DFT results

When the band of the antisymmetric deformation of CH3 bonded to N (the lower in wavenumber of 2 such; 2 modes per cell) at the reacting site before the step NMe2* + H* → HNMe2 (earlier: HNMe2 dissociates at a bond to H) on pristine Rh(111) (1.0 nm² supercell) is calculated with PBEsol (remark: such values missed their lab check in r2SCAN+rVV10), the harmonic wavenumber (intensity-weighted mean) is 1304 cm-1.